First-principles data

With r2SCAN meta-GGA, we obtain for a Ru_N center in molybdenum mononitride (MoN) in Pnma (Δμ_i ≤ 0 and vacancy E_f ≥ 0 as the only bounds on the rich limits, no limits from other compounds) (remark: not checked against measurements; the perfect host can distort, which makes this less sure) a solution energy of Ru under Mo-rich conditions, relative to bulk Ru of 6.00 eV and a solution energy of Ru under N-rich conditions, relative to bulk Ru of 7.03 eV.